DFT results

| Formula | System | Functional | Remark | Core-level Hf 4f7/2 binding-energy shift (relative to the substrate's own line) [eV] | Initial-state part of the Hf 4f7/2 shift (relative to the substrate's own line) [eV] | Final-state (screening) part of the Hf 4f7/2 shift (relative to the substrate's own line) [eV] |
|---|---|---|---|---|---|---|
| bare monoclinic HfO2(001) | surface Hf atom (bonded to 6 O, and to Cl of the adsorbate; 1.1 Å below the adsorbate-free surface's top heavy atom) beside reacted SiMe3Cl (split into C3H9Si (on O) and Cl (on Hf)), coverage 0.95 per nm² | r2SCAN ΔSCF on r2SCAN+rVV10 geometries | its lab check passed, but had no case like this; the surface is metastable, as it has a lower form; other products may be lower; less sure for a transition metal in a compound | -0.12 | -0.21 | 0.09 |